1. Na2LiAu3C6 (R32): SevenNet-l3i5+D3(BJ) (machine-learned potential) Hill shear modulus 16.53 GPa, polycrystalline Young's modulus (Hill) 43.66 GPa, highest Γ-point phonon frequency of the simulation cell 1970 cm⁻¹, energy relative to the composition-weighted average of LiAuC$_2$ and NaAuC$_2$ in their P$\bar{6}$m2 forms -4.726 meV atom⁻¹, isotropic Poisson ratio (VRH) 0.321
2. zirconium scandium carbide (Zr$_5$ScC$_3$) (Cm): PET-OMat-S (machine-learned potential) Hill shear modulus 48.40 GPa, polycrystalline Young's modulus (Hill) 127.2 GPa, highest Γ-point phonon frequency of the simulation cell 564.5 cm⁻¹, energy relative to the composition-weighted average of Sc$_2$C and Zr$_2$C in their R$\bar{3}$m forms -0.007 meV atom⁻¹, isotropic Poisson ratio (VRH) 0.314, longitudinal acoustic velocity (polycrystalline average) 5.594 km/s